Computed values

With FDTD, we obtain for cubic KMoO3 (Pm-3m, no. 221) (wavelength: 1064, diameter: 100, height: 30) a Q_abs(λ = 1064 nm) of 5.46, a spectral position of the disk resonance of 1054 nm and a resonant absorption efficiency Q_abs of the disc of 5.62.